{"compound": "AgRbF2", "space_group": "Pmmn", "method": "r²SCAN", "calculated lowest direct bandgap [eV]": 2.34}
{"compound": "Ga2Sr3N4", "space_group": "Pnna", "method": "r²SCAN", "remark": "without LO-TO splitting", "highest-frequency Γ mode without LO–TO splitting [cm-1]": 640}
{"compound": "zirconia (ZrO2)", "space_group": "Pnma", "method": "r²SCAN", "E_form [eV atom⁻¹]": -3.71, "expt.": "ZrO2 (baddeleyite, P21/c): formation enthalpy -258.2 kcal/mol"}
{"compound": "K2CeF6", "space_group": "P-62m", "method": "HSE", "calculated band gap [eV]": 4.44}
{"compound": "CsZnSb", "space_group": "P63/mmc", "method": "r²SCAN", "ε∞ (r2SCAN)": 9.30}
{"compound": "scandium bromide (ScBr3)", "space_group": "R-3", "method": "TASK", "calculated min. direct gap minus Eg (TASK mGGA) [eV]": 0.12}
{"compound": "WO2F2", "space_group": "Fmm2", "method": "r2SCAN+rVV10", "net spin moment [μB per atom]": 0.00}
{"compound": "wurtzite aluminum phosphide", "method": "DD-r2SCANH", "calculated band gap [eV]": 2.97, "expt.": "AlP (sphalerite, F-43m): band gap 2.5 eV (298 K)"}